Task: estimate the PBE result for lanthanum yttriate (No. 156) (under uniaxial strain of +1.5% in the [0001] direction, other dimensions fixed) (remark: doubtful).
Answer: hole effective mass mh* harmonically averaged over directions 1.188 m₀

Task: estimate the WC result for CdZn3S2Se2 (No. 156) (-3.6% (0001) biaxial strain).
Answer: hole effective mass mh* harmonically averaged over directions 0.284 m₀, E_strained − E_unstrained 23.23 meV per atom and half-trace of the in-plane stress tensor (compression negative) -4.782 GPa

Q: What does vdW-DF-cx give for In4AsPN2 (No. 111)?
A: The volume per atom is 21 Å³/atom.

Task: estimate the LAK result for dilithium oxide (No. 225) (+2% (111) biaxial strain) (remark: doubtful).
Answer: lowest optical-branch frequency at the BZ center (negative for an imaginary mode) 448.9 1/cm

Task: estimate the HSE06@PBE result for Sr2GaTaO6 (Fm-3m).
Answer: theoretical electronic band gap 5.9 eV

Task: estimate the rev-vdW-DF2 result for SnWS4 (No. 10).
Answer: formation energy from the elements -0.5 eV/atom

Task: estimate the LDA result for 10H-zinc monosulfide (No. 186) (uniaxial strain ε = +3% along [0001]).
Answer: E_strained − E_unstrained 6.544 meV per atom and uniaxial stress σ (positive in tension) 3.711 GPa

Q: What does MACE-MPA-0 (machine-learned potential) give for aluminum trihydride (No. 167) (remark: without LO-TO splitting)?
A: The maximum zone-center phonon frequency (no LO-TO splitting) is 1942 1/cm.

Task: estimate the PBEsol result for Sc6InAlN8 (No. 47).
Answer: hole effective mass mh* harmonically averaged over directions 0.359 m₀

Q: What does LDA give for Zr2Si (I4/mcm) (+4.5% biaxial strain in the (001) plane)?
A: The theoretical electronic band gap is 0.0 eV.
Experiment gives unstrained Zr2Si (tetragonal, I4/mcm) a band gap of 0 eV (metallic, no gap).

Q: What does vdW-DF-cx give for ordered WS1.25Te0.75 (No. 156) (uniaxial strain ε = -1% along [1-100])?
A: The E_strained − E_unstrained is 1.016 meV per atom and the uniaxial stress σ (positive in tension) is -1.852 GPa.

Q: What does PBEsol give for ordered ZnS0.5Se0.5 (No. 156) (-1.6% (0001) biaxial strain)?
A: The theoretical min. direct gap is 1.397 eV.

Q: What does PBE+D3(BJ) give for GaSbCl3I3 (No. 143)?
A: The volume per atom is 33 Å³/atom.

Q: What does PBEsol give for SrCaMn2O5 (Pmmm)?
A: The formation energy from the elements is -2.3 eV/atom.

Task: estimate the revPBE result for RuRh (No. 156).
Answer: theoretical electronic band gap 0.0 eV

Q: What does PBE give for cubic K2TeCl6 (Fm-3m) (at 2 GPa)?
A: The electron band mass is 0.50 m₀.